{"compound": "HF attack in aqueous solution that breaks the Si–Si bond of SiHF-Si on a (100)-type edge of a ten-atom silicon cage passivated with hydrogen", "system": "3 additional explicit H₂O, etchant at 1 mol L⁻¹, associative reaction path", "method": "ωB97M-V/SMD//B3LYP-D4", "remark": "this method missed its lab check; B3LYP-D4 and ωB97M-V disagree, so the saddle may be misplaced", "activation free energy at 25 °C (largest rise from the reactants or any earlier minimum) [kJ mol⁻¹]": 71.7, "common logarithm of the transition-state theory (TST) rate per bond per second in 1 molar etchant at 25 °C": 0.2, "Eyring log(k2/M⁻¹ s⁻¹) per bond at 25 °C and infinite dilution": 0.2}
{"compound": "aqueous reaction between HF and Si(OH)3-CH2SiH3 (a cluster analogue of SiC or SiCO) that breaks the Si–C linkage", "system": "with 4 extra water molecules treated explicitly, 1 mol L⁻¹ etchant, via a dissociative pathway", "method": "PBE0-D3(BJ)/SMD//B3LYP-D4", "remark": "this method missed its lab check", "activation free energy at 25 °C (largest rise from the reactants or any earlier minimum) [kJ mol⁻¹]": 152.2, "common logarithm of the transition-state theory (TST) rate per bond per second in 1 molar etchant at 25 °C": -13.9}
{"compound": "aqueous cleavage of the Si-N bond of SiF3-N(SiH3)2 (a cluster model of silicon nitride) by NH2OH (by its O)", "system": "3 additional explicit H₂O, etchant at 1 mol L⁻¹, associative reaction path", "method": "ωB97M-V/SMD//B3LYP-D4", "remark": "this method missed its lab check; ωB97M-V's Si-N barriers are far below those from measured etch rates", "activation free energy at 25 °C (largest rise from the reactants or any earlier minimum) [kJ mol⁻¹]": 56.9, "common logarithm of the transition-state theory (TST) rate per bond per second in 1 molar etchant at 25 °C": 2.8}
{"compound": "acid hydrolysis of the Si–C bond in SiF3-CH2SiH3 (a cluster model of SiC or SiCO) by H3O⁺ in aqueous solution", "system": "3 additional explicit H₂O, etchant at 1 mol L⁻¹, associative reaction path", "method": "ωB97M-V/C-PCM//B3LYP-D4", "remark": "this method missed its lab check; probably too high, as the hydronium must stay beside the bond", "activation free energy at 25 °C (largest rise from the reactants or any earlier minimum) [kJ mol⁻¹]": 192.8, "common logarithm of the transition-state theory (TST) rate per bond per second in 1 molar etchant at 25 °C": -21.0}
{"compound": "HF-mediated splitting of the Y–O bond in the Y(OH)2(H2O)-OSi(OH)3 cluster model of yttrium silicate in aqueous media", "system": "1 M etchant, 3 more waters treated explicitly, bond from the metal to the incoming group forms first", "method": "ωB97M-V/C-PCM//B3LYP-D4", "remark": "this method missed its lab check; the metal has fewer neighbors than in many solids, so may react far more easily than its film; the metal may hold too few waters; ωB97M-V's barriers on metals are below measured ones; forms with a further bridge, which can be much lower, were left out", "activation free energy at 25 °C (largest rise from the reactants or any earlier minimum) [kJ mol⁻¹]": 50.7, "common logarithm of the transition-state theory (TST) rate per bond per second in 1 molar etchant at 25 °C": 3.9}
{"compound": "In(OH)2(H2O)-PH2 + H2O2 reaction in water (In–P bond oxidation, cluster model of InP)", "system": "3 additional explicit water molecules, 1 M etchant, stepwise oxidation, alternative to the lowest pathway found", "method": "LC-ωPBE-D3(BJ)/SMD//B3LYP-D4", "remark": "this method missed its lab check; the metal has fewer neighbors than in many solids, so may react far more easily than its film; the metal may hold too few waters; ωB97M-V's barriers on metals are below measured ones", "activation free energy at 25 °C (largest rise from the reactants or any earlier minimum) [kJ mol⁻¹]": 152.8}
{"compound": "GeH(GeH3)2–OH + HCl reaction in water (Ge–O cleavage, cluster model of Ge)", "system": "3 additional explicit water molecules, 1 M preassociated etchant, alternative associative pathway, not the lowest path found", "method": "PBE0-D3(BJ)/SMD//B3LYP-D4", "remark": "this method missed its lab check; rough, as a constrained structure stands in for a saddle", "activation free energy at 25 °C (largest rise from the reactants or any earlier minimum) [kJ mol⁻¹]": 35.3}
{"compound": "H3O⁺-assisted hydrolysis of Si(OSiH3)(OH)2–OSiH3 (a cluster mimicking SiO2) at the Si–O bond in water", "system": "+3 explicit H2O, 1 M etchant, associative route, 2nd alternative to the lowest route found", "method": "ωB97M-V/C-PCM//B3LYP-D4", "remark": "this method missed its lab check; probably too high, as the hydronium must stay beside the bond", "activation free energy at 25 °C (largest rise from the reactants or any earlier minimum) [kJ mol⁻¹]": 99.5}
{"compound": "OH⁻ attack on PH(O)(OCH2CH3)-OCH2CH3 in aqueous solution with P–O bond cleavage", "system": "3 additional explicit H₂O, etchant at 1 mol L⁻¹, associative reaction path", "method": "r2SCAN-D4/SMD//B3LYP-D4", "remark": "this method missed its lab check", "activation free energy at 25 °C (largest rise from the reactants or any earlier minimum) [kJ mol⁻¹]": 64.5, "common logarithm of the transition-state theory (TST) rate per bond per second in 1 molar etchant at 25 °C": 1.5}
{"compound": "wet-etch step in which aqueous F⁻ breaks the Ge-H bond of the germanium model cluster GeH(GeH3)2-H", "system": "adduct-free direct pathway, 1 M etchant, 2 added explicit waters", "method": "ωB97M-V/C-PCM//B3LYP-D4", "remark": "this method missed its lab check; ωB97M-V's barriers for Ge and SiGe are far above those from measured etch rates", "activation free energy at 25 °C (largest rise from the reactants or any earlier minimum) [kJ mol⁻¹]": 169.6, "common logarithm of the transition-state theory (TST) rate per bond per second in 1 molar etchant at 25 °C": -16.9}
{"compound": "reaction SiH2(SiH3)-SiH3 + F⁻ (Si-Si cleavage, aqueous, Si cluster model)", "system": "1 further explicit water, etchant at 1 mol/L, associative path", "method": "PBE0-D3(BJ)/SMD//B3LYP-D4", "remark": "this method missed its lab check; rough, as its top isn't a saddle; with so few waters the separated reactants lie too high, so the etchant seems too reactive", "activation free energy at 25 °C (largest rise from the reactants or any earlier minimum) [kJ mol⁻¹]": 70.7, "common logarithm of the transition-state theory (TST) rate per bond per second in 1 molar etchant at 25 °C": 0.4}
{"compound": "Si-N bond-breaking reaction in wet etching of silicon nitride (modeled as a Si(NHSiH3)3-NH2 cluster) by aqueous HF2⁻ with NH4⁺", "system": "3 extra explicit H2O, [preassociated etchant] = 1 M, associative mechanism", "method": "ωB97M-V/C-PCM//B3LYP-D4", "remark": "this method missed its lab check; ωB97M-V's Si-N barriers are far below those from measured etch rates", "activation free energy at 25 °C (largest rise from the reactants or any earlier minimum) [kJ mol⁻¹]": 38.3, "log10 of the reaction rate per bond in 1/s from the Eyring equation at 25 °C with the preassociated etchant complex at 1 M": 6.1}
{"compound": "the aqueous cleavage of the Si-C bond of Si(OH)3-CH2SiH3 (a cluster model of SiC or SiCO) by water", "system": "4 further explicit waters, in pure water, an alternative to the lowest path found, dissociative path", "method": "r2SCAN-D4/SMD//B3LYP-D4", "remark": "this method missed its lab check; rough, as a constrained structure stands in for a saddle", "activation free energy at 25 °C (largest rise from the reactants or any earlier minimum) [kJ mol⁻¹]": 177.7}
{"compound": "aqueous cleavage of the Si-O bond of Si(OH)3-OB(OH)3⁻ (a cluster model of borosilicate glass) by acid hydrolysis with H3O⁺", "system": "3 additional explicit H₂O, etchant at 1 mol L⁻¹, associative reaction path", "method": "LC-ωPBE-D3(BJ)/SMD//B3LYP-D4", "remark": "this method missed its lab check", "activation free energy at 25 °C (largest rise from the reactants or any earlier minimum) [kJ mol⁻¹]": 60.9, "common logarithm of the transition-state theory (TST) rate per bond per second in 1 molar etchant at 25 °C": 2.1}
{"compound": "aqueous cleavage of the Ge-Ge bond of GeH2(GeH3)-GeH3 (a cluster model of germanium) by acid hydrolysis with H3O⁺", "system": "adduct-free direct pathway, 1 M etchant, 3 added explicit waters", "method": "ωB97M-V/C-PCM//B3LYP-D4", "remark": "this method missed its lab check; ωB97M-V's barriers for Ge and SiGe are far above those from measured etch rates", "activation free energy at 25 °C (largest rise from the reactants or any earlier minimum) [kJ mol⁻¹]": 205.5, "common logarithm of the transition-state theory (TST) rate per bond per second in 1 molar etchant at 25 °C": -23.2}
{"compound": "H3O⁺-assisted hydrolysis of Si(OH)F2–OSiH3 (a cluster mimicking SiO2) at the Si–O bond in water", "system": "3 additional explicit H₂O, etchant at 1 mol L⁻¹, associative reaction path", "method": "PBE0-D3(BJ)/SMD//B3LYP-D4", "remark": "this method missed its lab check; probably too high, as the hydronium must stay beside the bond", "activation free energy at 25 °C (largest rise from the reactants or any earlier minimum) [kJ mol⁻¹]": 72.1, "common logarithm of the transition-state theory (TST) rate per bond per second in 1 molar etchant at 25 °C": 0.2}
{"compound": "H2SO4 attack on a Si(OH)3-OSi(OH)3 cluster representing SiO2 with Si–O bond rupture in aqueous medium", "system": "3 additional explicit water molecules, 1 M preassociated etchant, alternative associative pathway, not the lowest path found", "method": "ωB97M-V/SMD//B3LYP-D4", "remark": "this method missed its lab check", "activation free energy at 25 °C (largest rise from the reactants or any earlier minimum) [kJ mol⁻¹]": 73.8}
{"compound": "the aqueous cleavage of the Si-Cl bond of SiCl2(OH)-Cl by water (helped by HF)", "system": "3 further explicit waters, etchant at 1 mol/L, an alternative to the lowest path found, associative path", "method": "DLPNO-CCSD(T)/CBS//B3LYP-D4 plus ωB97M-V/SMD solvation", "remark": "this method missed its lab check", "activation free energy at 25 °C (largest rise from the reactants or any earlier minimum) [kJ mol⁻¹]": 59.6}
{"compound": "H3O⁺-assisted cleavage of the Si–N bond of Si(NHSiH3)(NH2)2-NH2 (a Si3N4 model cluster) by HF in water", "system": "3 additional explicit water molecules, 1 M preassociated etchant, alternative associative pathway, not the lowest path found", "method": "PBE0-D3(BJ)/SMD//B3LYP-D4", "remark": "this method missed its lab check; ωB97M-V's Si-N barriers are far below those from measured etch rates", "activation free energy at 25 °C (largest rise from the reactants or any earlier minimum) [kJ mol⁻¹]": 35.6}
{"compound": "aqueous cleavage of the Si-O bond of SiF2-O in the ring SiF2O(SiH2O)4 (a cluster model of SiO2) by water", "system": "pure water, 3 explicit water molecules added, via the associative pathway", "method": "LC-ωPBE-D3(BJ)/SMD//B3LYP-D4", "remark": "this method missed its lab check", "activation free energy at 25 °C (largest rise from the reactants or any earlier minimum) [kJ mol⁻¹]": 40.7, "lg(k/s⁻¹) per bond from Eyring theory in pure H2O at 25 °C": 5.7}
{"compound": "Al silicate Si-O scission by F⁻(aq) (cluster model Si(OH)3-OAl(OH)2(H2O))", "system": "3 additional explicit H₂O, etchant at 1 mol L⁻¹, associative reaction path", "method": "r2SCAN-D4/SMD//B3LYP-D4", "remark": "this method missed its lab check; the metal has fewer neighbors than in many solids, so may react far more easily than its film; the metal may hold too few waters; forms with a further bridge, which can be much lower, were left out", "activation free energy at 25 °C (largest rise from the reactants or any earlier minimum) [kJ mol⁻¹]": 69.4, "common logarithm of the transition-state theory (TST) rate per bond per second in 1 molar etchant at 25 °C": 0.6}
{"compound": "the aqueous cleavage of the Si-Si bond of Si(OH)3-SiH3 (a cluster model of silicon) by OH⁻", "system": "4 further explicit waters, etchant at 1 mol/L, associative path", "method": "ωB97M-V/C-PCM//B3LYP-D4", "remark": "this method missed its lab check", "activation free energy at 25 °C (largest rise from the reactants or any earlier minimum) [kJ mol⁻¹]": 53.1, "common logarithm of the transition-state theory (TST) rate per bond per second in 1 molar etchant at 25 °C": 3.5}
{"compound": "acid hydrolysis of the Si–C bond in Si(OH)3-CH2SiH3 (a cluster model of SiC or SiCO) by H3O⁺ in aqueous solution", "system": "1 further explicit water, etchant at 1 mol/L, dissociative path", "method": "LC-ωPBE-D3(BJ)/SMD//B3LYP-D4", "remark": "this method missed its lab check; with so few waters the separated reactants lie too high, so the etchant seems too reactive", "activation free energy at 25 °C (largest rise from the reactants or any earlier minimum) [kJ mol⁻¹]": 151.8, "common logarithm of the transition-state theory (TST) rate per bond per second in 1 molar etchant at 25 °C": -13.8}
{"compound": "NH3-promoted Si–C hydrolysis in water of Si(OSiH3)3-CH3 (a cluster model of low-k organosilicate glass)", "system": "3 additional explicit H₂O, etchant at 1 mol L⁻¹, associative reaction path", "method": "LC-ωPBE-D3(BJ)/SMD//B3LYP-D4", "remark": "this method missed its lab check", "activation free energy at 25 °C (largest rise from the reactants or any earlier minimum) [kJ mol⁻¹]": 175.6, "common logarithm of the transition-state theory (TST) rate per bond per second in 1 molar etchant at 25 °C": -18.0}